Calculated properties

r²SCAN run on interstitial C at the MoSi2(110)/TaN(0001) coincidence interface (tetragonal MoSi2, Ta-terminated WC-type TaN), one solute atom per 0.71 nm², matched at 4:9 surface cells, rotated by 0.1°, TaN strained by 2.8% and 2.5% (remark: not checked against measurements; an idealized interface, with no sites tried inside the TaN; a lower, rearranged form isn't counted; the host has moments that may be an artifact; the conductor would break within itself first) finished: free-surface segregation energy (interstitial, bulk MoSi2 reference, solute on the TaN fracture face, negative = binding) = -5.44 eV
RPBE + harmonic transition-state theory on rescaled rev-vdW-DF2 geometries and vibrations run on outward diffusion of H at the Ru/Si-terminated CsCl-type RuSi(110) surface, the most weakly bound atom of an adsorbed layer of 9.6 H atoms/nm² (7 per cell), with the others left on the surface, from its most stable site up to 2.15 Å deep to that on the surface, no tunneling (remark: not checked against measurements) finished: log10 k (k in s⁻¹) at 200 °C = 13.0, log10 k (k in s⁻¹) at 300 °C = 13.1, log10 k (k in s⁻¹) at 400 °C = 13.1
B3LYP-D4/C-PCM run on the second intermediate in the aqueous cleavage of the Si-O bond of SiF3-OSiF3 (a cluster model of SiO2) by F⁻, 3 further explicit waters, etchant at 1 mol/L, associative path; at this point: adduct finished: distance between the central Si and the leaving O = 1.752 Å
r2SCAN+rVV10 run on AlCl3 adsorbed on the clean Rh(111) surface, coverage 1.01 per nm², intact (remark: at best metastable, as a reacted form is lower in r2SCAN+rVV10) finished: shortest bond from adsorbate Al to surface Rh = 2.44 Å, shortest bond from adsorbate Cl to surface Rh = 2.43 Å, largest change in aluminum-chlorine bond length on adsorption = 0.173 Å